Calculated properties

α-cristobalite SiO2(101) slab bearing 4.9 single silanols (≡Si-OH) per square nanometer of surface, band of the bend of OH bonded to Ge (one mode per cell) at the reacting site before the step Ge-O-H* + HfCl4 → Ge-O-HfCl3* + HCl (earlier: GeCl4 binds at O-H and loses Cl as HCl, then H2O replaces the grafted group's Cl with OH, releasing HCl (three times)), cell covering 1.6 square nanometres / rev-vdW-DF2 (remark: such values missed their lab check in r2SCAN+rVV10) / harmonic frequency: 1274 cm⁻¹